Simulation summary

r2SCAN+rVV10 gives NdIr4B4 [P4_2/n] a transport spin polarization (negative if minority spins dominate) of 0.0 %, an RMS Fermi velocity vF,rms of 3.47 10⁵ m/s, a smallest principal plasma frequency of 1.67 eV, a ρ × λ of 29.8 10⁻¹⁶ Ω m², a resistivity times electron mean free path along the axis where the product is smallest of 15.8 10⁻¹⁶ Ω m² and a ρ0λ along the worst transport axis of 53.2 10⁻¹⁶ Ω m².